DFT results

## delta-AlO(OH) (space group Pmn2_1)
r2SCAN+rVV10 results
D_calc: 3.57 g/cc
ΔE vs. competing phases: 26 meV atom⁻¹
observed: density = 3.533 g/cm³ (δ)

## Zn4SbTe2Br (space group I-4)
r2SCAN+rVV10 results
D_calc: 5.31 g/cc
ΔE vs. competing phases: 46 meV atom⁻¹
E_coh: 2.43 eV atom⁻¹

## BaAuSb2 (space group P4/nmm)
r2SCAN+rVV10 results
D_calc: 7.97 g/cc
ΔE vs. competing phases: 143 meV atom⁻¹
E_coh: 3.56 eV atom⁻¹
density of states at the Fermi level: 0.54 per eV per atom

## CaCdI4 (space group P2/m)
r2SCAN+rVV10 results
D_calc: 4.81 g/cc
ΔE vs. competing phases: 12 meV atom⁻¹
E_coh: 2.83 eV atom⁻¹

## SrPo6Te2 (space group P4/nmm)
r2SCAN results
D_calc: 7.93 g/cc
ΔE vs. competing phases: 60 meV atom⁻¹
E_coh: 2.56 eV atom⁻¹
density of states at the Fermi level: 0.33 per eV per atom

## CsBOF2 (space group Cmc2_1)
r2SCAN results
D_calc: 3.91 g/cc
ΔE vs. competing phases: 35 meV atom⁻¹
E_coh: 5.25 eV atom⁻¹

## RbLi2AcF6 (space group P4/mmm)
r2SCAN results
D_calc: 5.93 g/cc
ΔE vs. competing phases: 21 meV atom⁻¹
E_coh: 4.94 eV atom⁻¹

## spinel CdIn2O4 (space group Fd-3m)
r2SCAN results
D_calc: 6.93 g/cc
ΔE vs. competing phases: -17 meV atom⁻¹
E_coh: 4.16 eV atom⁻¹
observed: density = 6.92 g/cm³ (spinel, powder)

## RaGe2Br6 (space group Cmmm)
r2SCAN+rVV10 results
D_calc: 4.44 g/cc
ΔE vs. competing phases: 85 meV atom⁻¹
E_coh: 3.20 eV atom⁻¹

## Li3PbI5 (space group Cm)
r2SCAN+rVV10 results
D_calc: 4.88 g/cc
ΔE vs. competing phases: 33 meV atom⁻¹
E_coh: 2.81 eV atom⁻¹

## CuSbS2 (space group Pnma)
r2SCAN results
D_calc: 4.64 g/cc
E_coh: 3.36 eV atom⁻¹
observed: density = 4.95 g/cm³ (chalcostibite, natural mineral)

## Na2NiP (space group P6_3/mmc)
r2SCAN results
D_calc: 2.37 g/cc
E_coh: 2.89 eV atom⁻¹
density of states at the Fermi level: 0.596 per eV per atom

## K3TiPt2 (space group P-3m1)
PBEsol results
D_calc: 4.05 g/cc
density of states at the Fermi level: 0.76 per eV per atom

## Hf3Mo3GeAs2 (space group P-62m)
r2SCAN results
D_calc: 11.42 g/cc
ΔE vs. competing phases: 38 meV atom⁻¹
E_coh: 5.74 eV atom⁻¹
density of states at the Fermi level: 0.57 per eV per atom

## LaNiPbH2 (space group P63/mmc)
r2SCAN results
D_calc: 8.81 g/cc
ΔE vs. competing phases: -10 meV atom⁻¹
E_coh: 3.75 eV atom⁻¹
density of states at the Fermi level: 0.31 per eV per atom

## BaPtSn (space group P-6m2)
r2SCAN results
D_calc: 8.28 g/cc
E_coh: 4.50 eV atom⁻¹
density of states at the Fermi level: 0.866 per eV per atom